Computed values

1. indium phosphide, P-on-In antisite (PIn), charge 0, atom: P with 3 In at 2.52 Å, 2.3 Å from the defect: HSE06 ΔSCF on r²SCAN geometries (remark: such values missed their lab check, which had only other elements; one k-point can split like atoms by about 0.3 eV) core-level P 2p binding-energy shift (relative to the perfect crystal) -0.62 eV